| Formula | System | Theory | Remark | Result |
|---|---|---|---|---|
| clean Mo(110) | C atom (bonded to H and 2 C, and to Mo of the surface; C-C 1.43 to 1.45 Å, C-surface Mo 2.55 Å; one of 3 alike) of intact adsorbed benzene, coverage 0.89 per nm² | RPBE ΔSCF on r²SCAN+rVV10 geometries | not checked against measurements | core-level C 1s binding-energy shift (relative to C bonded to H and 2 C in gaseous C6H6, after adding the adsorbate-free surface's work function) -1.26 eV |
| amorphous gallium zinc oxide (5:1 Ga:Zn) with one O replaced by N | at an O site originally bonded to Ga at 1.83 Å, Ga at 1.86 Å, Ga at 1.93 Å, Fermi level at the conduction band minimum, against ½N2 and ½O2 | r²SCAN | a learned potential made the glass; not checked against measurements, and a related check on crystals missed; a single hole may be bound too weakly; one site in one model | formation energy in charge state 0 4.25 eV |
| α-Al2O3 | Ge–vacancy defect pair (GeAl–VAl), charge -2, atom: Ge with 6 O at 1.85 to 1.94 Å, part of the defect | HSE06 ΔSCF on r²SCAN geometries | such values missed their lab check | ΔEB(Ge 2p) relative to Ge_Al (q = +1) -1.59 eV |
| wurtzite-type AlN with zinc substituted on 25% and tantalum on 12.5% of the cation sites | stress-free, one quasi-random Al30Zn12Ta6N48 cell | r²SCAN+rVV10 | this method missed its lab check | squared thickness-mode coupling factor k_t² 8.9 % |
| the gas-phase dissociative electron attachment e⁻ + BiH2 → BiH⁻ + H | - | B2GP-PLYP-D3(BJ)//ωB97X-D3(BJ) | not checked against measurements | thermochemical reaction threshold ΔE(0 K) 0.87 eV |
| gas-phase ligand exchange Ni(CH2CHCH2)Cp + AlCl3 → Ni(CH2CHCH2)Cl + AlCpCl2 | - | PBE0-D3(BJ)//ωB97X-D3(BJ) | not checked against measurements | H(products) − H(reactants) at 298 K 89.0 kJ/mol |
| low quartz (SiO2) | C interstitial (C_i), charge 0, atom: C with 1 O at 1.24 Å and 2 Si at 1.87 Å, part of the defect | PBEsol ΔSCF on r²SCAN geometries | such values missed their lab check | ΔEB(C 1s) relative to C_Si (q = 0) -5.82 eV |
| adlayer of TiCp on Si-terminated C49-TiSi2(021) (axes a < c < b) | 1.9 nm² cell | rev-vdW-DF2 | - | work function at an adsorbate density of 0.5 nm⁻² 4.65 eV; Bader net charge per adsorbed species (mean) at 0.5/nm² 0.81 e; work function at an adsorbate density of 1.1 nm⁻² 4.46 eV; Bader net charge per adsorbed species (mean) at 1.1/nm² 0.78 e; work function at an adsorbate density of 1.6 nm⁻² 4.32 eV; Bader net charge per adsorbed species (mean) at 1.6/nm² 0.76 e |